| compound | symmetry | case | functional | remark | result |
|---|---|---|---|---|---|
| orthorhombic Pb$_{2}$SnS$_{3}$ | Immm | - | PBEsol | - | volume 25.0 Å³ per atom |
| monoclinic MnCaTe$_{2}$ | C2/m | - | r²SCAN | doubtful | mean electron mass 0.44 electron masses |
| Mg3ZnO4 | R-3m | at 3 GPa | PBEsol | - | change in volume -1.719 % |
| monoclinic LuLaO$_{3}$ | C2/m | +2% uniaxial strain along [100] | MACE-MPA-0+D3(BJ) (machine-learned potential) | - | volume 14.5 Å³ per atom |